The (110) surface plane of Cu5CdV2O12 (No. 201) was studied in r2SCAN meta-GGA, where its specific surface energy equals 0.77 J/m2. Within r²SCAN+rVV10, the (0001) surface plane of KNbSe2 (No. 160) (remark: may be polar) is found to have a specific surface energy of 0.64 J/m2. Within r2SCAN meta-GGA, the (100) surface of Zr4BN (C2/m) is found to have a specific surface energy of 1.81 J/m2. The (001) surface plane of Ca4ZnSi3 (No. 44) was studied in r2SCAN meta-GGA, where its specific surface energy equals 0.51 J/m2. The (11-2) surface plane of Cr2GeO5 (No. 15) was studied in r2SCAN meta-GGA, where its specific surface energy equals 1.64 J/m2. The (10-11) surface plane of ThMo6Se8 (No. 148) was studied in r2SCAN meta-GGA (remark: perhaps lowered by a distortion), where its specific surface energy equals 0.57 J/m2. Within DFT-LDA, the (112) surface plane of La2Pt6Si (No. 99) is found to have a specific surface energy of 1.43 J/m2. Within r2SCAN meta-GGA, the (11-23) surface plane of Ba2Pd3Ag14 (No. 166) is found to have a specific surface energy of 0.93 J/m2. Within r2SCAN meta-GGA, the (01-12) surface of Hf2Ti6WN9 (R3m) is found to have a specific surface energy of 1.44 J/m2. Within r2SCAN meta-GGA, the (103) surface plane of LaNi2Si2 (No. 139) (NM calculation) is found to have a specific surface energy of 1.24 J/m2. The (102) surface plane of Ca2CdO3 (No. 70) was studied in r2SCAN meta-GGA, where its specific surface energy equals 0.96 J/m2. Within r²SCAN+rVV10, the (10-10) surface plane of 1T-moly disulfide (remark: perhaps lowered by a distortion) is found to have a specific surface energy of 0.30 J/m2. The (11-1) surface plane of NaLiBa3Ca5B6N12 (No. 8) was studied in r2SCAN meta-GGA (remark: may be polar), where its specific surface energy equals 1.18 J/m2. Within r2SCAN meta-GGA, the (10-1) surface of MgHf5N6 (C2/m) is found to have a specific surface energy of 1.64 J/m2. The (001) surface plane of Ta5Hg (No. 12) was studied in r2SCAN meta-GGA, where its specific surface energy equals 0.75 J/m2. The (103) surface plane of Be11RhSe12 (No. 5) was studied in r2SCAN meta-GGA (remark: perhaps lowered by a distortion), where its specific surface energy equals 0.40 J/m2.